First-principles data

a learned potential (on structures that it relaxed and DFT didn't) predicts that double perovskite Ba2MnMoO6 (ion: Cu, by: interstitial, directions: 1) has a migration barrier for interstitial Cu along the easiest path, by a learned potential of 0.407 eV.
a learned potential (on structures that it relaxed and DFT didn't) predicts that tetragonal Ca2HgN2 (I4/mmm) (ion: Cu, by: interstitial, directions: 1) has a migration barrier for interstitial Cu along the easiest path, by a learned potential of 0.95 eV.